Computed values

formula & space group & system & method & remark & result \\
\hline
SrZn3O4 & #166 & - & SevenNet-l3i5+D3(BJ) (machine-learned potential) & without LO-TO splitting & maximum zone-center phonon frequency (no LO-TO splitting) 509 cm-1 \\
ScTaSe2Te2 & #156 & +1% [11-20] uniaxial strain & PBE+D3(BJ) & - & a-axis length 3.552 Å; cell parameter along the c axis 13.54 Å; density ρ 7.120 g/cm3; ⟨dNN⟩ 2.696 Å; shortest Sc–neighbor distance in the first coordination shell 2.570 Å; d_max from Sc to its first coordination shell 2.573 Å \\
W3GeSi5 & #8 & - & PET-MAD-S 1.6 (machine-learned potential) & without LO-TO splitting & maximum zone-center phonon frequency (no LO-TO splitting) 435 cm-1 \\
hafnium silicate & #46 & -1% [100] uniaxial strain & SevenNet-0 (machine-learned potential) & - & strain energy Es 0.549 meV per atom; uniaxial stress σ (positive in tension) -0.693 GPa \\
GeSi5 & #119 & - & GW (G0W0@PBE) & - & calculated lowest direct bandgap 1.125 eV \\
K2Zn6O7 & #136 & -1.5% biaxial strain parallel to (100) & r2SCAN meta-GGA & doubtful & mh* (harmonic average over directions) 1.407 m0 \\
HfZrCN & #156 & - & r2SCAN meta-GGA & - & D(E) averaged from about 0.2 eV below to about 0.2 eV above EF 0.287 states/eV per atom; mean Fermi velocity ⟨vF⟩ 5.532 10⁵ m/s \\
GaAlSbBi & #156 & -0.75% biaxial strain parallel to (0001) & DFT (PBE) & - & a-axis length 4.427 Å; cell parameter along the c axis 7.378 Å; density ρ 5.668 g/cm3; ⟨dNN⟩ 2.717 Å; shortest Bi–neighbor distance in the first coordination shell 2.740 Å; d_max from Bi to its first coordination shell 2.783 Å \\
FePSe3 & #148 & - & PBE+D3(BJ) & doubtful & a-axis length 6.160 Å; cell parameter along the c axis 17.05 Å; density ρ 5.757 g/cm3; ⟨dNN⟩ 2.310 Å; shortest P–neighbor distance in the first coordination shell 2.163 Å; d_max from P to its first coordination shell 2.335 Å \\
Sr2ZrHfO6 & #123 & under 8 GPa & PET-OMat-S (machine-learned potential) & - & average volume per atom 13.7 Å3/atom \\
PdInSn2 & P-3m1 & -1.2% biaxial strain in the (10-10) plane & DFT (PBEsol) & - & average volume per atom 23.3 Å3/atom \\
ZrTiCo2Si4 & #6 & +2% biaxial strain parallel to (100) & DFT (PBEsol) & - & a-axis length 4.928 Å; b-axis length 3.831 Å; cell parameter along the c axis 5.764 Å; density ρ 5.636 g/cm3; ⟨dNN⟩ 2.425 Å; shortest Co–neighbor distance in the first coordination shell 2.353 Å \\
HfC & P63mc & - & PET-OMat-S (machine-learned potential) & - & average volume per atom 15.3 Å3/atom \\
ZnHfO3 & #161 & - & DFT (PBE) & - & average volume per atom 11.7 Å3/atom \\
ScInGa2O6 & #146 & - & GW (G0W0@PBE) & - & calculated bandgap 4.36 eV \\
In3Se2S & #8 & +3% biaxial strain parallel to (001) & PBE+D3(BJ) & - & a-axis length 21.30 Å; b-axis length 4.106 Å; cell parameter along the c axis 8.375 Å; density ρ 5.052 g/cm3; ⟨dNN⟩ 2.627 Å; shortest In–neighbor distance in the first coordination shell 2.567 Å \\